First-principles data

Q: What does MS0 give for ScTiB4 (space group Immm)?
A: The mean density of states in a window of roughly ±0.2 eV centred on EF is 0.216 states/eV per atom.

Task: estimate the LDA (VWN) result for rhombohedral Hf₂InN (space group #160).
Answer: mean density of states in a window of roughly ±0.2 eV centred on EF 0.374 states/eV per atom and Fermi-surface average of vF 4.671 10⁵ m/s

Task: estimate the r2SCAN result for PtPd2Ga (space group P4/mmm).
Answer: mean density of states in a window of roughly ±0.2 eV centred on EF 0.824 states/eV per atom and Fermi-surface average of vF 3.514 10⁵ m/s

Task: estimate the HSEsol result for hexagonal BaPt₃Ag₂ (space group #191).
Answer: mean density of states in a window of roughly ±0.2 eV centred on EF 0.245 states/eV per atom